Simulation summary

ZrTaRu₂ (Fm3̄m, No. 225) by DFT (r2SCAN) → E_f -0.52 eV atom⁻¹
Ga₃AlSb₃As (Cm, No. 8) by MACE-MPA-0 (machine-learned potential) → E_f -0.21 eV atom⁻¹
GaAl₂AsP₂ (Cm, No. 8) by DFT (r2SCAN) → E_f -0.63 eV atom⁻¹
Cd₂Mg₂STe₃ (Amm2, No. 38) by PET-MAD-S 1.6 (machine-learned potential) → E_f -0.90 eV atom⁻¹
In₇P₂As₅ (R3m, No. 160) by DFT (PBEsol) → E_f -0.19 eV atom⁻¹
CaAsO2Cl (P21/m) by PBEsol+D3(BJ) → E_f -2.13 eV atom⁻¹
Nb₆CN₅ (R32, No. 155) by hybrid DFT (HSE06) → E_f -1.13 eV atom⁻¹
RuSi₂ (I4/mcm, No. 140) by DFT-LDA → E_f -0.38 eV atom⁻¹ [observed: RuSi2 (phase not stated): formation enthalpy = -16 kcal/mol, or -0.231 eV/atom (298 K)]
Mg₄Sn₃GeN₈ (P1, No. 1) by PET-OMAD-S (machine-learned potential) → E_f -0.52 eV atom⁻¹
Ti2PtPdIn2 (P-6m2) by vdW-DF → E_f -0.41 eV atom⁻¹
RuPtNi₂Ge₂ (P4mm, No. 99) by DFT (r2SCAN) → E_f -0.25 eV atom⁻¹
SbAsO4 (I41/a) by DFT (r2SCAN) → E_f -1.26 eV atom⁻¹